SnIn₂MgAs₄ (I4̄2m, #121), vanadium-on-tin substitution
functional: HSE06
transition level above valence band (0/-1): 0.26 eV
transition level below conduction band (0/-1): 0.65 eV

2H-SnS2 (P-3m1), Nb on Sn's site
functional: r2SCAN+rVV10 with HSE06 band edges
remark: further charges may be stable
transition level above valence band (0/-1): 1.86 eV
transition level below conduction band (0/-1): 0.46 eV